Within DFT-r2SCAN, potassium yttrium sulfate (KY(SO$_{4}$)$_{2}$) [C2] is found to have an electronic permittivity of 2.51, a lowest optical vibration at Γ of 96 cm⁻¹ and a highest vibration at Γ, with the longitudinal shift of 1314 cm⁻¹.
sulfur dibromide (SBr$_{2}$) [Cc] was studied in DFT-r2SCAN, where its electronic permittivity equals 4.84.
Within DFT-r2SCAN, CsRbCl$_{2}$ [P4/mmm] is found to have an electronic permittivity of 2.69.
Within PBE+U+D3, alpha-MoCl3 [C2/m] is found to have an electronic permittivity of 3.68, a lowest optical vibration at Γ of 98 cm⁻¹ and a highest vibration at Γ, with the longitudinal shift of 332 cm⁻¹.
Within DFT-r2SCAN, SrPb$_{3}$S$_{4}$ [Pm$\bar{3}$m] is found to have an electronic permittivity of 11.44.
Within DFT-HSE06, AlHTe [Pmn2$_{1}$] is found to have an electronic permittivity of 4.32, a lowest optical vibration at Γ of 48 cm⁻¹ and a highest vibration at Γ, with the longitudinal shift of 1935 cm⁻¹.
tungsten sulfoselenide (WSeS) [R3m] was studied in DFT-r2SCAN, where its electronic permittivity equals 11.28.
Within DFT-r2SCAN, Si(BO$_{3}$)Cl [P$\bar{1}$] is found to have an electronic permittivity of 2.26.
Within PBEsol+U, FeVO$_{3}$ [R$\bar{3}$] is found to have an electronic permittivity of 12.14, a lowest optical vibration at Γ of 179 cm⁻¹ and a highest vibration at Γ, with the longitudinal shift of 620 cm⁻¹.
Within DFT-r2SCAN, NaCu$_{3}$S$_{2}$ [C2/m] is found to have an electronic permittivity of 8.05.
Within DFT-r2SCAN, C-type aluminum metaphosphate is found to have an electronic permittivity of 2.56.
Within DFT-r2SCAN, K35F39 [P2/m] is found to have an electronic permittivity of 1.96.